DFT results

YFe(AsO₄)₂ (No. 119) by r²SCAN+U → magnetic moment per atom 0.00 μ_B/atom